Calculated properties

r2SCAN predicts that TiNb5B6S6 (P31m) has a calculated E_g of 0.00 eV.